We ran DFT-PBEsol on MnFeCo4Pd2Ni8 (Fmmm) and found that its mean separation ⟨d⟩ between manganese and its 12 closest neighbors is 2.482 Å.
When CrMn3Ni2 (Amm2) is calculated with DFT-PBEsol, the mean separation ⟨d⟩ between manganese and its 12 closest neighbors is 2.450 Å.
When Ni2Pd6Fe7Mn (No. 5) is calculated with DFT-PBEsol, the mean separation ⟨d⟩ between manganese and its 12 closest neighbors is 2.627 Å and the mean separation ⟨d⟩ between iron and its 12 closest neighbors is 2.619 Å.
We ran DFT (r2SCAN) on ZrMnIn3 (P2/m) (remark: not the ground state) and found that its mean separation ⟨d⟩ between manganese and its 12 closest neighbors is 3.080 Å and its mean separation ⟨d⟩ between zirconium and its 12 closest neighbors is 3.133 Å.